Calculated properties

Compound & Symmetry & Functional & Result & experiment \\
\hline
tetragonal pentatungsten trisilicide & I4/mcm & r2SCAN meta-GGA & density 14.58 g/cm³; energy above competing phases 20 meV/atom; cohesive energy 6.89 eV/atom; states at Fermi level 0.46 per eV per atom & density = 14.4 g/cm³ (298 K) \\
ThAsPo & P4/nmm & r²SCAN+rVV10 & formation energy -1.06 eV per atom & - \\
Cs2SrBr4 & I-42d & r²SCAN+rVV10 & lowest optical vibration -38 cm⁻¹; top vibration frequency 162 cm⁻¹ & - \\
rhombohedral H3 Li4 & R$\bar{3}$m & r2SCAN meta-GGA & least plasma energy over polarisations 1.22 eV; share of sunlight that a flat surface absorbs 62 %; plasmonic quality −ε1/ε2 at 633 nm 0.00; reflectance at 633 nm 9 %; transmittance of daylight through a film 10 nm thick 88 % & - \\
trigonal I1 Mg2 Sb1 & P$\bar{3}$m1 & r²SCAN+rVV10 & density-of-states mass of the electrons 1.19 mₑ; electron mass in the lightest direction 0.44 mₑ; electron mass in the heaviest direction 0.72 mₑ; electrons' distance to the next band at their edge 1.84 eV; density-of-states mass of the holes 2.36 mₑ; hole mass in the lightest direction 0.57 mₑ & - \\
monoclinic Ag1 Au1 Ba3 O5 & C2/c & r2SCAN meta-GGA & density 7.40 g/cm³; energy above competing phases 13 meV/atom; cohesive energy 4.57 eV/atom & - \\
monoclinic Ir1 O4 Rh1 & P2/c & r²SCAN, from the optical spectrum & plasma energy of the free electrons 1.60 eV & - \\
orthorhombic B4 Ta2 Ti1 & Immm & r2SCAN meta-GGA & magnetic moment 0.00 μB per atom & - \\
cubic sodium oxide & Fm$\bar{3}$m & r²SCAN+rVV10 & calculated least direct gap 2.62 eV & - \\
ThSnS & I4/mmm & r2SCAN meta-GGA & volume 24.9 Å³ per atom & - \\
orthorhombic Cs1 P1 Pb1 S4 & Pnma & r²SCAN+rVV10 & magnetic moment 0.00 μB per atom & - \\
orthorhombic Ba1 Bi8 La7 & Pmmm & r²SCAN+rVV10 & volume 37.3 Å³ per atom & - \\